Computed values

According to RPBE, chlorine migration along a Σ5 [001](310) symmetric tilt grain boundary of bcc-Mo (remark: the same calculation in r2SCAN missed its lab check) has an excess energy of Cl on a substitutional site over the most favorable Cl configuration there of 0.00 eV and an energy penalty for Cl as an interstitial or interstitialcy relative to its most stable state there of 0.20 eV.